Computed values

According to r2SCAN meta-GGA, RbBa4TaNb12O22 (I4mm) has a cell volume per atom of 14 Å³ per atom.

At the r2SCAN+rVV10 level, LiTlBa2Mg4W2O8(PO4)4 (C2) shows a cell volume per atom of 12 Å³ per atom.